At the GGA-PBEsol level, Mg₃Y₃CuSi₂ (P-62m) shows an elastic constant C33 of 113.1 GPa, an elastic constant C44 of 76.02 GPa, a Poisson's ratio (Hill average) of 0.211, a longitudinal speed of sound in a polycrystal of 5.969 km/s, a transverse speed of sound in a polycrystal of 3.612 km/s and an elastic Debye temperature of 433.3 K.

According to rev-vdW-DF2, Ga₅Al₃TeSe₇ (P3m1) (-2.25% biaxial strain in the (0001) plane) has an energy relative to the unstrained cell of 9.266 meV/atom and a mean in-plane stress, positive in tension of -2.589 GPa.

According to LDA, a 2D sheet of As₅P (+0.75% biaxial strain in its plane) (remark: doubtful: the gap is so narrow that the bands may be inverted) has an electron effective mass of 0.28 m_e.

At the MACE-MPA-0 (machine-learned potential) level, MoP2 (Cmc21) shows a formation energy of -0.5 eV/atom.

At the TM level, PuSb (Pm-3m) shows a calculated band gap of 0.0 eV.

According to r²SCAN, CaAgZnSi₂ (C2) has a volume of 18 Å³/atom.

At the SCAN+rVV10 level, Mg₂SiS₄ (P-3m1) shows an electron effective mass of 0.33 m_e.

At the GGA-PBEsol level, LaIrPdSb₂ (P4/nmm) shows a volume of 22 Å³/atom.

According to BEEF-vdW, BaSrHgSn (F-43m) has a bulk modulus of 26 GPa.

According to r²SCAN, CrIr₂Te₄ (C2/m) (remark: doubtful: it includes the strain energy of another functional's geometry) has a formation energy of -0.3 eV/atom.

According to r2SCAN+D3(BJ), TaVW₆S₁₂Se₄ (Imm2) (remark: doubtful: it includes the strain energy of another functional's geometry) has a formation energy of -0.9 eV/atom.

According to mBJ, β-MoSi2 (P6222) (-3% uniaxial strain along [0001]) (remark: doubtful: the gap is so narrow that the bands may be crossed or inverted) has a calculated smallest direct gap of 0.458 eV.